In3SeBr3 (space group Pmc2_1) | r2SCAN+rVV10 | theoretical density 5.03 g/cm3 | E_coh per atom 2.89 eV per atom
niobium osmium boride (NbOsB3) (space group Cmcm) | r²SCAN | theoretical density 11.01 g/cm3 | ΔE vs. competing phases 90 meV per atom | E_coh per atom 7.09 eV per atom | electronic DOS g(EF) 0.30 per eV per atom
Rb2Br3ClF2 (space group P4mm) | r²SCAN | volume 29.3 A^3/atom
BaNiPbSn3 (space group Cmcm) | r²SCAN | volume 26.2 A^3/atom